According to PBEsol, a lead dopant on an aluminum site (4-fold site) in monoclinic CaPtAl4 (P21/m) (1 in every 16 substituted) has a mean density of states in a window of roughly ±0.4 eV centred on E_F of 0.310 states/eV per atom.
At the PBEsol level, triclinic InAl2NAs2 (P1) shows a mean density of states in a window of roughly ±0.4 eV centred on E_F of 0.097 states/eV per atom.
According to r2SCAN, orthorhombic Hf2Zr4CoIn2 (Amm2) has a mean density of states in a window of roughly ±0.4 eV centred on E_F of 0.994 states/eV per atom and a Zr6CoIn2–Hf6CoIn2 mixing energy (P-62m endmembers as reference) of 21.98 meV atom⁻¹.
According to PBEsol, trigonal NdAlGe2 (P-3m1) has a mean density of states in a window of roughly ±0.4 eV centred on E_F of 1.619 states/eV per atom, a spin polarization near the Fermi level of 83.79 % and a largest single-site spin moment (m_max) of 3.318 Bohr magnetons.
According to HSE06+D3(BJ), Sb substituting for W (site 1 of 3) in W3VS7Te (P3m1) (1 in 12) has a mean density of states in a window of roughly ±0.4 eV centred on E_F of 0.107 states/eV per atom, a spin polarization near the Fermi level of -8.00 %, a M_tot per cell of 4.89 Bohr magnetons and a largest single-site spin moment (m_max) of 1.239 Bohr magnetons.
According to PBEsol, a ruthenium dopant on a cobalt site in hexagonal VIrCo (P63/mmc) (1 in every 12 substituted) has a mean density of states in a window of roughly ±0.4 eV centred on E_F of 0.757 states/eV per atom.
At the r²SCAN+SOC level, a strontium dopant on a calcium site in tetragonal CaIrAl4Si2 (P4/mmm) (1 in every 4 substituted) shows a mean density of states in a window of roughly ±0.4 eV centred on E_F of 0.206 states/eV per atom.
At the PBEsol level, Pb substituting for Bi (3-fold site) in Bi4As3 (R-3m) (1 in 16) shows a mean density of states in a window of roughly ±0.4 eV centred on E_F of 0.488 states/eV per atom.
At the PBEsol level, a hafnium dopant on a barium site in tetragonal BaLaTi2O5 (P4/mmm) (1 in every 4 substituted) shows a mean density of states in a window of roughly ±0.4 eV centred on E_F of 0.512 states/eV per atom.
At the OFR2 level, a neutral nitrogen vacancy in tetragonal Zr5BN4 (I4/m) (30-atom simulation cell) shows a mean density of states in a window of roughly ±0.4 eV centred on E_F of 0.293 states/eV per atom.
At the r2SCAN level, monoclinic Zr8CO3 (C2/m) shows a mean density of states in a window of roughly ±0.4 eV centred on E_F of 0.599 states/eV per atom.
At the PBEsol+SOC level, tetragonal MnIn (P4/mmm) shows a mean density of states in a window of roughly ±0.4 eV centred on E_F of 0.664 states/eV per atom, a largest single-site spin moment (m_max) of 2.794 Bohr magnetons and a magnitude of the largest atomic orbital magnetic moment of 0.016 Bohr magnetons.